Calculated properties

| formula | symmetry | method | E_f [eV/atom] |
|---|---|---|---|
| A15 Ta₃Ge | - | r2SCAN+rVV10 | -0.2 |
| LaRh3Al2 | P6/mmm | DFT-r2SCAN | -1.0 |